| Formula | Symmetry | System | Method | Remark | Surface energy [J/m2] |
|---|---|---|---|---|---|
| marcasite-type nickel diselenide(100) slab | - | 9.7 Å slab | r2SCAN+rVV10 | - | 0.94 |
| monoclinic AlCoLa(010) slab | P2<sub>1</sub>/c | 8.8 Å slab | HSE12 | doubtful: it includes the strain energy of another functional's geometry | 1.08 |
| Sc4TiN4 | I4/m | (100) surface, 10.4 Å film | PBEsol | - | 1.99 |
| hexagonal Pd<sub>7</sub>Pt<sub>2</sub>(10-10) slab | P-62m | 6.6 Å slab | r2SCAN | - | 1.61 |
| orthorhombic HgS (mercury(II) sulfide) | Pmn2<sub>1</sub> | (100)-oriented surface, 3.8 Å slab | CHGNet 0.3.0 (machine-learned potential) | - | 0.03 |
| tetragonal MoTi<sub>2</sub>Sb(110) slab | P4/mmm | 12.0 Å slab | r2SCAN+SOC | - | 1.34 |
| tetragonal Al<sub>5</sub>Pt<sub>4</sub>Rh(101) slab | P4/m | 5.6 Å slab | HISS | doubtful: it includes the strain energy of another functional's geometry | 1.68 |
| Pd3Au3Ag | P63/m | (10-10) surface, 12.9 Å film | HSE06 | doubtful: it includes the strain energy of another functional's geometry | 1.18 |
| rhombohedral Al<sub>3</sub>Cu<sub>4</sub>(11-20) slab | R3m | 6.8 Å slab | HISS | doubtful: it includes the strain energy of another functional's geometry | 1.20 |
| YPtAu2 | I4/mmm | (100) surface, 4.1 Å film | SevenNet-0 (machine-learned potential) | - | 1.00 |
| hexagonal Sn<sub>3</sub>Pd<sub>2</sub>Y<sub>3</sub>(10-10) slab | P-62m | 6.5 Å slab | vdW-DF2 | doubtful: it includes the strain energy of another functional's geometry | 0.91 |
| tetragonal Al<sub>3</sub>CuRu(110) slab | I4mm | 8.8 Å slab | r2SCAN | - | 1.38 |
| tetragonal Al<sub>8</sub>Rh(001) slab | I4/mmm | 7.9 Å slab | PBEsol | - | 1.21 |
| hexagonal MoN<sub>2</sub> (molybdenum dinitride) | P-6m2 | (11-20)-oriented surface, 11.5 Å slab | PBEsol | - | 3.33 |
| tetragonal FeMn<sub>2</sub>B<sub>2</sub>(101) slab | P4/mbm | 5.1 Å slab | HISS | doubtful: it includes the strain energy of another functional's geometry | 2.56 |
| C14 Laves phase EuMg<sub>2</sub>(10-10) slab | - | 5.4 Å slab | PET-OMat-S (machine-learned potential) | - | 0.55 |